DFT results

| compound | functional | remark | result |
|---|---|---|---|
| triclinic HfZrO4(101) [baddeleyite (-101)]/P-AuBr(001) interface | r²SCAN+rVV10 | - | work of separation W_sep 0.32 J/m2; minimum distance across the interface d_min 2.96 Å; dipole potential step across the interface 0.44 eV |
| P-3m1 MgAl2C2(0001) on I4/mmm RbAgO(100) | r²SCAN+rVV10 | - | work of separation W_sep 0.63 J/m2; minimum distance across the interface d_min 1.80 Å; dipole potential step across the interface 2.17 eV |
| tetragonal NbPd3(112)/tetragonal SrCu2O2(100) interface | r²SCAN+rVV10 | this method failed a lab check: work of separation | work of separation W_sep 2.34 J/m2 |
| Cd(0001) on top of TaC(001) | r²SCAN+rVV10 | - | work of separation W_sep 1.14 J/m2; work of adhesion Wad (at most 2γ_metal) 0.92 J/m2; wetting angle θ 0 deg; interfacial distance 2.79 Å |
| Cu3Au(111) on WSi2(001) (molybdenum disilicide structure) | r²SCAN+rVV10 | - | work of separation W_sep 3.12 J/m2; work of adhesion Wad (at most 2γ_metal) 3.12 J/m2; wetting angle θ 23 deg; interfacial distance 1.80 Å |
| Ni(001) on top of BeAl2O4(100) | r²SCAN+rVV10 | this method failed a lab check: a work of adhesion's change between two substrates | work of separation W_sep 1.95 J/m2; work of adhesion Wad (at most 2γ_metal) 1.95 J/m2; wetting angle θ 109 deg |
| monoclinic Pt5Se4(001)/orthorhombic Ag2BaSnS4(001) interface | r²SCAN+rVV10 | this method failed a lab check: work of separation | work of separation W_sep 0.60 J/m2 |
| zinc-blende AlSb(110)/half-Heusler ZrCoBi(110) interface | r²SCAN+rVV10 | - | work of separation W_sep 2.10 J/m2; minimum distance across the interface d_min 2.55 Å; dipole potential step across the interface 0.21 eV |